1. amorphous Si3N4 with 4.3 NH2 and 4.3 NH per nm², reaction N-H* + Ru(EtCp)2 → N-Ru(EtCp)* + EtCpH (Ru(EtCp)2 = bis(ethylcyclopentadienyl)ruthenium) at a full inhibitor layer of acetylacetone (enol) (bound by Hacac + NH2* → C5H7O2* + NH3; 3.4 per nm²), less one molecule per cell,, 1.16 nm² cell, gas at 10 Pa: transition-state theory on r²SCAN+rVV10 (remark: not checked against measurements; its edge-sharing tetrahedra may be unusually reactive; one patch of a glass that a learned potential made; the slab has a lower form; with estimated vibrations) E_a(from adsorbed state, 250 °C) in the Arrhenius rate law 3.25 eV, log10 of the attempt frequency for reaction from the adsorbed state in s⁻¹ at 250 °C 12.9, log10(k/s⁻¹) from the adsorbed state at 250 °C -18.4, base-10 logarithm of the reverse rate coefficient in s⁻¹ at 250 °C 7.4, −k_B d ln k_des/d(1/T) of the gaseous product at 250 °C 0.61 eV, base-10 logarithm of the Arrhenius A factor for release of the gaseous product from the surface, in s⁻¹, at 250 °C 18.4